Simulation summary

Task: estimate the optB88-vdW result for La2CoPtC (P4/mmm) (on the lattice of La2CoAuC).
Answer: density of states within about 0.2 eV of the Fermi level 0.548 states/eV per atom and largest spin moment on one atom 0.000 μB

Task: estimate the PBEsol result for Fe3Co2 (I4/mmm) (remark: doubtful).
Answer: density of states within about 0.2 eV of the Fermi level 0.865 states/eV per atom

Task: estimate the r2SCAN+rVV10 result for hexagonal Ti₄CdC₂As (P6̄m2) (on the lattice of Hf4CdC2As).
Answer: density of states within about 0.2 eV of the Fermi level 0.713 states/eV per atom

Task: estimate the vdW-DF3-opt1 result for tetragonal LaAu₂GeSb (P4/nmm).
Answer: density of states within about 0.2 eV of the Fermi level 0.323 states/eV per atom